Computed values

monoclinic Ni8Pt2Sb [C2/m, monoclinic]
functional: DFT (r2SCAN)
Ni 3d contribution to N(EF) in states per eV per Ni atom: 1.30
Pt 5d contribution to N(EF) in states per eV per Pt atom: 0.69
Sb 5s contribution to N(EF) in states per eV per Sb atom: 0.077
Sb 5p contribution to N(EF) in states per eV per Sb atom: 0.27

La2RhS [Cmcm]
functional: r²SCAN+rVV10
La 5d contribution to N(EF) in states per eV per La atom: 0.75
La 4f contribution to N(EF) in states per eV per La atom: 0.099
Rh 4d contribution to N(EF) in states per eV per Rh atom: 0.30
S 3p contribution to N(EF) in states per eV per S atom: 0.055

orthorhombic Nb3Rh4Cu [Pmma, orthorhombic]
functional: DFT (r2SCAN)
Nb 4d contribution to N(EF) in states per eV per Nb atom: 0.80
Rh 4d contribution to N(EF) in states per eV per Rh atom: 0.46
Cu 3d contribution to N(EF) in states per eV per Cu atom: 0.15

tetragonal Mn2Ni4GaAl [P4/mmm, tetragonal]
functional: DFT (r2SCAN)
Mn 3d contribution to N(EF) in states per eV per Mn atom: 0.25
Ni 3d contribution to N(EF) in states per eV per Ni atom: 0.38
Ga 4s contribution to N(EF) in states per eV per Ga atom: 0.049
Ga 4p contribution to N(EF) in states per eV per Ga atom: 0.29
Al 3p contribution to N(EF) in states per eV per Al atom: 0.30

triclinic Ba2Co2Ge2N [P-1, triclinic]
functional: DFT (r2SCAN)
Ba 5d contribution to N(EF) in states per eV per Ba atom: 0.27
Co 3d contribution to N(EF) in states per eV per Co atom: 0.60
Ge 4s contribution to N(EF) in states per eV per Ge atom: 0.012
Ge 4p contribution to N(EF) in states per eV per Ge atom: 0.27
N 2p contribution to N(EF) in states per eV per N atom: 0.12

ScCoNiB2 [I-4m2]
functional: DFT (r2SCAN)
Sc 3d contribution to N(EF) in states per eV per Sc atom: 0.52
Co 3d contribution to N(EF) in states per eV per Co atom: 0.52
Ni 3d contribution to N(EF) in states per eV per Ni atom: 0.25
B 2p contribution to N(EF) in states per eV per B atom: 0.18

orthorhombic Nb3MoIr4 [Pmmm, orthorhombic]
functional: DFT (r2SCAN)
Nb 4d contribution to N(EF) in states per eV per Nb atom: 0.86
Mo 4d contribution to N(EF) in states per eV per Mo atom: 0.76
Ir 5d contribution to N(EF) in states per eV per Ir atom: 0.42

triclinic Mg2Pd13 [P-1, triclinic]
functional: DFT (r2SCAN)
Pd 4d contribution to N(EF) in states per eV per Pd atom: 1.25

tetragonal Mg3VAu12 [P4/mmm, tetragonal]
functional: DFT (r2SCAN)
V 3d contribution to N(EF) in states per eV per V atom: 2.13
Au 5d contribution to N(EF) in states per eV per Au atom: 0.10

tetragonal Sc3Ir2In [P4/mmm, tetragonal]
functional: DFT (r2SCAN)
Sc 3d contribution to N(EF) in states per eV per Sc atom: 0.36
Ir 5d contribution to N(EF) in states per eV per Ir atom: 0.11
In 5s contribution to N(EF) in states per eV per In atom: 0.035
In 5p contribution to N(EF) in states per eV per In atom: 0.32

hexagonal Hf4SnGeN2 [P-6m2, hexagonal]
functional: DFT (r2SCAN)
Hf 5d contribution to N(EF) in states per eV per Hf atom: 0.52
Sn 5s contribution to N(EF) in states per eV per Sn atom: 0.036
Sn 5p contribution to N(EF) in states per eV per Sn atom: 0.19
Ge 4s contribution to N(EF) in states per eV per Ge atom: 0.024
Ge 4p contribution to N(EF) in states per eV per Ge atom: 0.27
N 2p contribution to N(EF) in states per eV per N atom: 0.083

monoclinic Mg4In5Sn2 [P2/m, monoclinic]
functional: DFT (r2SCAN)
In 5s contribution to N(EF) in states per eV per In atom: 0.10
In 5p contribution to N(EF) in states per eV per In atom: 0.36
Sn 5s contribution to N(EF) in states per eV per Sn atom: 0.071
Sn 5p contribution to N(EF) in states per eV per Sn atom: 0.49

hexagonal BaIn5 [P6/mmm, hexagonal]
functional: DFT (r2SCAN)
Ba 5d contribution to N(EF) in states per eV per Ba atom: 0.61
In 5s contribution to N(EF) in states per eV per In atom: 0.083
In 5p contribution to N(EF) in states per eV per In atom: 0.40

monoclinic ordered Ta0.7Nb0.3 [P2_1/m, monoclinic]
functional: DFT (r2SCAN)
Ta 5d contribution to N(EF) in states per eV per Ta atom: 1.04
Nb 4d contribution to N(EF) in states per eV per Nb atom: 1.08

ScMgNiRh [P4mm]
functional: DFT (r2SCAN)
Sc 3d contribution to N(EF) in states per eV per Sc atom: 0.31
Ni 3d contribution to N(EF) in states per eV per Ni atom: 0.20
Rh 4d contribution to N(EF) in states per eV per Rh atom: 0.21

tetragonal Ba2RhPd4Sb3 [P-4m2, tetragonal]
functional: DFT (r2SCAN)
Ba 5d contribution to N(EF) in states per eV per Ba atom: 0.47
Rh 4d contribution to N(EF) in states per eV per Rh atom: 2.05
Pd 4d contribution to N(EF) in states per eV per Pd atom: 0.46
Sb 5s contribution to N(EF) in states per eV per Sb atom: 0.040
Sb 5p contribution to N(EF) in states per eV per Sb atom: 0.64

cubic CaIrAs [P2_13, cubic]
functional: DFT (r2SCAN)
Ca 3d contribution to N(EF) in states per eV per Ca atom: 0.12
Ir 5d contribution to N(EF) in states per eV per Ir atom: 0.23
As 4s contribution to N(EF) in states per eV per As atom: 0.011
As 4p contribution to N(EF) in states per eV per As atom: 0.17

tetragonal ScCo2RhC [P4/mmm, tetragonal]
functional: DFT (r2SCAN)
Sc 3d contribution to N(EF) in states per eV per Sc atom: 0.024
Co 3d contribution to N(EF) in states per eV per Co atom: 0.31
Rh 4d contribution to N(EF) in states per eV per Rh atom: 0.16
C 2p contribution to N(EF) in states per eV per C atom: 0.042

V3AuC2 [P63/mmc]
functional: DFT (r2SCAN)
V 3d contribution to N(EF) in states per eV per V atom: 1.37
Au 5d contribution to N(EF) in states per eV per Au atom: 0.30
C 2p contribution to N(EF) in states per eV per C atom: 0.079

monoclinic Eu2O2Br [C2/m, monoclinic]
functional: DFT (r2SCAN)
Eu 5d contribution to N(EF) in states per eV per Eu atom: 0.093
Eu 4f contribution to N(EF) in states per eV per Eu atom: 3.33
O 2p contribution to N(EF) in states per eV per O atom: 0.13
Br 4p contribution to N(EF) in states per eV per Br atom: 0.031

V5Pd4Pt [P4/mmm]
functional: DFT (r2SCAN)
V 3d contribution to N(EF) in states per eV per V atom: 1.43
Pd 4d contribution to N(EF) in states per eV per Pd atom: 0.40
Pt 5d contribution to N(EF) in states per eV per Pt atom: 0.35

triclinic Ag2Au5Ge2 [P-1, triclinic]
functional: DFT (r2SCAN)
Ag 4d contribution to N(EF) in states per eV per Ag atom: 0.034
Au 5d contribution to N(EF) in states per eV per Au atom: 0.067
Ge 4s contribution to N(EF) in states per eV per Ge atom: 0.060
Ge 4p contribution to N(EF) in states per eV per Ge atom: 0.33

BaCaMg2In2 [P-3m1]
functional: DFT (r2SCAN)
Ba 5d contribution to N(EF) in states per eV per Ba atom: 0.69
Ca 3d contribution to N(EF) in states per eV per Ca atom: 0.38
In 5s contribution to N(EF) in states per eV per In atom: 0.018
In 5p contribution to N(EF) in states per eV per In atom: 0.77

Hf3Sb [I-4]
functional: DFT (r2SCAN)
Hf 5d contribution to N(EF) in states per eV per Hf atom: 0.64
Sb 5s contribution to N(EF) in states per eV per Sb atom: 0.009
Sb 5p contribution to N(EF) in states per eV per Sb atom: 0.068